Simulation summary

We ran LDA on the (11-20) facet of GaAl2PAs2 (P3m1) (5.9 Å film) and found that its electron affinity χ is 5.27 eV. We ran HSE06 on the (110) facet of ScInN2 (P4/mmm) (6.8 Å film) and found that its electron affinity χ is 3.31 eV. When the (11-20) surface of In2AlSb2As (P3m1) (4.4 Å film) is calculated with PBEsol, the electron affinity χ is 3.71 eV. When the (11-20) facet of AgCuGa2O4 (P-6m2) (7.5 Å film) is calculated with SCAN, the electron affinity χ is 4.17 eV. We ran HSE06@PBE on a nanosheet of HfPtS4 (C2/m) (2 layers) and found that its electron affinity χ is 5.02 eV. As measured, AlAs (zincblende, F-43m) has an electron affinity of 3.5 eV (298 K). We ran RPBE on the (10-10) facet of wurtzite aluminium arsenide (10.3 Å film) (remark: doubtful: the k-points may have missed a band edge, or a crossing of bands) and found that its electron affinity χ is 3.65 eV. We ran PBEsol on the (001) facet of BaFe2Se3 (Pnma) (4.5 Å film) (remark: not the ground state) and found that its electron affinity χ is 4.55 eV. As measured, CsI (Pm-3m) has an electron affinity of 0.1 eV. We ran r2SCAN on the (110) surface of CsI (Fm-3m) (16.7 Å film) and found that its electron affinity χ is 1.31 eV. We ran HSE06@PBE on a nanosheet of anhydrous magnesium chloride (MgCl2) and found that its electron affinity χ is 2.54 eV. Experiment gives the (110) surface of InP (F-43m) an electron affinity of 4.38 eV (single crystal, (110) face, photoelectric threshold minus gap). When the (110) surface of zinc-blende InP (F-43m) (8.3 Å film) is calculated with PBE+D3(BJ), the electron affinity χ is 3.70 eV. We ran revPBE+D3 on a nanosheet of InAlS3 (Cm) (3 layers) (remark: doubtful) and found that its electron affinity χ is 5.29 eV. When a sheet of BiSbS3 (C2/m) (1 layer) is calculated with LDA, the electron affinity χ is 5.06 eV. When a nanosheet of 2H-tungsten(IV) telluride (P6_3/mmc) (1 layer) is calculated with PBE0@PBE, the electron affinity χ is 2.89 eV. We ran HSE06 on the (11-20) facet of TiSiC2 (P6_3mc) (8.0 Å film) and found that its electron affinity χ is 3.10 eV. Experimentally, TiO2 (rutile, P42/mnm) has an electron affinity of 3.9 eV (approximate). We ran vdW-DF on the (001) surface of rutile TiO2 (P42/mnm) (7.4 Å film) and found that its electron affinity χ is 4.07 eV. We ran PBEsol on the (100) facet of hafnium titanate (HfTiO4) (C2/m) (5.0 Å film) and found that its electron affinity χ is 3.25 eV.